First-principles data

## hydroxylated m-ZrO₂(-111) at a bridging OH coverage of 4.5 nm⁻², surface O atom (bonded to 3 Zr, and to Ta of the adsorbate; 0.8 Å below the adsorbate-free surface's top heavy atom) beside the adsorbed product of the step O-H* + TaCl5 → O-TaCl4* + HCl, at a coverage of 0.75/nm²
r2SCAN ΔSCF on r2SCAN+rVV10 geometries results
remark: its lab check passed, but had no case like this; the product may have lower forms
binding energy Eb of the oxygen 1s level with respect to the vacuum level of the surface without adsorbates (calibrated to one measured line): 535.03 eV
O 1s core-level shift with respect to the substrate line: 0.37 eV
initial-state contribution to the substrate-referenced oxygen 1s binding-energy shift: 0.49 eV
screening component of the substrate-referenced oxygen 1s binding-energy shift: -0.12 eV

## aqueous conversion of [Ge(C4H5O5)(OH)3] (tetrahedral, singlet, ligand bound by 1 alcohol O, protonated at carboxyl O ×2) to [Ge(C4H4O5)(OH)2(H2O)] (trigonal bipyramidal, singlet, ligand bound by 1 alcohol O and 1 carboxyl O, protonated at carboxyl O), balanced by liquid water; ligand, in any protonation state: L-malate
ωB97M-V/SMD//B3LYP-D4 with no outer waters results
remark: not checked against measurements
standard ΔG at 25 °C: -6.5 kJ/mol

## Be at the Σ3 (112)[1-10] symmetric tilt grain boundary in bcc Mo, one solute atom per 0.73 nm²
DFT-PBEsol results
remark: only its sign in r2SCAN was checked against measurements
Rice-Wang strengthening energy per solute atom (positive = strengthening, negative = embrittling), solute in its most stable site on either fracture surface: -0.79 eV

## Nb₂O₅ in non-crystalline form, reaction Nb-O + H2S → Nb-SH + H-O of one molecule with one Nb-O bond, attack at the Nb of one NbO7 unit, 1.94 Å bond taken as typical, leaving O shared by 2 Nb with a bridging angle of 166°
transition-state theory on r2SCAN+rVV10 results
remark: not checked against measurements; a learned potential made the glass; other bonds change too; may be several orders of magnitude too high; the search is unsure in glasses with a metal; the attacked bond doesn't fully break; no tunnelling or back reaction
log₁₀ k (k in s⁻¹, from the reactant complex, 25 °C): 8.4
log10 of the reaction rate per bond in s⁻¹ at 25 °C, in equilibrium with the gas at 1 bar: -8.5

## a-InGaZnO (In:Ga:Zn = 5:1:6), O atom (bonded to 4 Zn; 3.11 Å from the defect) at interstitial H (charge -1; as a hydroxyl; nearest metals Zn at 2.3 Å, Zn at 2.4 Å, Zn at 2.5 Å, In at 2.9 Å and Zn at 2.9 Å)
DFT (r2SCAN) results
remark: not checked against measurements; a learned potential made the glass; it may ionize in a larger cell; metals trap two of the electrons, and in HSE06 such forms are almost never as stable as charge +1; includes a lasting rearrangement of the glass; without the cell's charged background, about 0.2 eV higher per unit of positive charge; with the core hole its sign may differ
initial-state contribution to the O 1s binding energy shift from the average over O atoms in the defect-free film: 0.20 eV
initial-state O 1s core-level binding energy shift relative to the same atom in the defect-free structure: 0.10 eV

## monoclinic Ga₂O₃, vacancy–Ca complex (Va_Ga–Ca_Ga), on Ga bonded to 4 O at 1.84 Å on average and Ga bonded to 6 O at 2.00 Å on average, magnetization 2 μB per cell at charge 0 and 1 μB per cell at charge -1
r2SCAN + one-dimensional multiphonon theory with HSE06 coupling results
remark: the same atoms are lower as another defect; the spin is unsure; from an extrapolated curve; such values missed their lab check badly, and real capture can be far faster
direct multiphonon electron capture cross-section at 300 K, charge state 0: 1.3e-20 cm²

## α-Al₂O₃ (0001) (hydroxylated, bridging OH: 15.3 nm⁻²), O atom (in a molecule with no bond to the surface; bonded to C and Hf; one of 4 alike) of intact adsorbed Hf(OtBu)4, at a coverage of 0.73/nm²
r2SCAN on r2SCAN+rVV10 geometries results
net Bader charge of the oxygen atom in the ground state: -1.25 e
O Bader charge (core-hole state, incl. hole charge): -0.71 e
extra electrons in the adsorbate's Bader volumes with the core hole relative to the ground state (overestimate of charge transfer): 0.05
difference between the highest and lowest initial-state O 1s shifts of like atoms: 0.17 eV

## Ta₂C in #164, Cl interstitial defect (Clᵢ), minimum-energy configuration, Cl uptake from Cl₂ gas
RPBE on rescaled r2SCAN geometries results
remark: not checked against measurements; the lowest interstitial has a host atom off its site, which may take a high barrier to reach; in the undisturbed crystal it would dissolve less, bind to vacancies more strongly and perhaps move faster
solution energy without ZPE correction: 4.82 eV
heat of solution with the ZPE correction calculated in r2SCAN: 4.87 eV

## TiSi in #62, Si lattice sites left vacant at random, Mott two-current model, 12.0 in every 100 lattice sites, equivalent to 24% of Si sites, spins initialized ferromagnetically, lattice vibrations neglected, direction-averaged
r2SCAN + Kubo-Greenwood on PBEsol geometries results
remark: spin mixing could raise it; may be somewhat high, as the method gives the perfect crystal a resistivity too; the host has few or slow carriers, so it may be off severalfold; some moments ended antiparallel, which may not be the lowest order; the lattice partly rebuilt itself on relaxing; a cell changed shape, which a film might not allow; not fully relaxed; this functional tends to overestimate metals' moments; relaxed without spin
residual electrical resistivity: 194 uOhm cm
concentration-normalised residual resistivity of the defects: 16 μΩ cm per % of sites

## amorphous In-Ga oxide (In:Ga = 1:1), O atom (bonded to 2 In and 1 Ga; 2.38 Å from the defect) at interstitial H (charge -1; as H on metal; nearest metals Ga at 1.7 Å, In at 1.8 Å, Ga at 2.7 Å, In at 3.1 Å and Ga at 3.3 Å)
LAK on r2SCAN geometries results
remark: such values missed their lab check; a learned potential made the glass; usually not the lowest form at this charge; includes a lasting rearrangement of the glass
NQCC C_Q for ¹⁷O: 4.50 MHz

## P42/nmc-phase HfO₂ whose cation sites are 6.25% La and whose anion sites are 3.12% H, cell and ions relaxed to zero stress, single Hf₃₀La₂O₆₂H₂ SQS cell
HSE06 on r2SCAN+rVV10 geometries results
remark: the same calculation in r2SCAN+rVV10 missed its lab check; the tetragonal cell is distorted, and is tetragonal only on average
total energy relative to the ferroelectric orthorhombic phase (Pca21): 57.6 meV per formula unit

## IrAl in Pm-3m, Sb migration by the vacancy mechanism, on Ir's site, paired with a vacancy of Ir
DFT (r2SCAN) results
remark: this method missed its lab check; the ideal crystal is unstable in this method; may not be converged with the cell's size; an upper bound
Q at fixed vacancy concentration: 3.87 eV

## Nb_5 cluster on the clean TiC(100) surface, lowest-energy flat-lying configuration
r2SCAN+rVV10 results
min. d(Nb–Nb), intracluster: 2.39 Å
shortest interatomic distance to C in the surface: 2.03 Å
sum of the Bader charges of the cluster atoms: 2.01 e
net Hirshfeld spin moment of the cluster: 1.5 μB
E_adh, frozen free-cluster reference (positive = bound): 15.02 eV

## NiCl₂_ad on the mixed Ni–Si termination of NiSi(111) already covered by Si adatoms at an areal density of 2.6 nm⁻², simulation cell of 1.16 nm² in the surface plane
rev-vdW-DF2 results
remark: it may split as it lands
sum of net atomic Bader charges over the adsorbate: -1.36 e
adsorbate-induced work function change: 0.21 eV
highest harmonic vibrational frequency of the adsorbate: 286 cm^-1

## near-interfacial Si DB (three back bonds to O) with added S in a stack of SiO₂ on {0001}-oriented 4H-SiC, 4.6 Å into the amorphous SiO₂ from interface 1, the Si face (0001) of 4H-SiC against SiO₂
TASK results
remark: one site in one model; shallow levels aren't counted; a lower structure may be missing
equilibrium charge state for EF = E_VBM of 4H-SiC: 0.00 e
q at EF = E_CBM (4H-SiC): -1 e

## amorphous InGaZnO4 of low density (4.75 g/cm³), In atom (bonded to 5 O; 3.46 Å from the defect) at an O vacancy holding two H (charge 0; as two H on metals; the missing O was bonded to 1 In and 3 Zn; nearest metals Zn at 1.8 Å, In at 1.9 Å, Zn at 2.0 Å, Zn at 3.2 Å and Zn at 3.2 Å)
DFT (r2SCAN) results
remark: such values missed their lab check, which had only other elements; a learned potential made the glass; includes a lasting rearrangement of the glass
C_Q(¹¹⁵In): 239 MHz
ηQ: 0.74